Simulation summary

formula	space group	case	theory	remark	density of states within about 0.2 eV of the Fermi energy [states/eV per atom]
Ge$_{2}$HfSn	R3m	(11-20) surface, 4.3 Å thick film	PBE	doubtful: the cells may differ in a second way, such as a distortion that only some of them made, so their differences needn't come from the stated change	0.552
AuCa$_{3}$	Pnma	(100) surface, 7.8 Å thick film	PBEsol	doubtful	0.788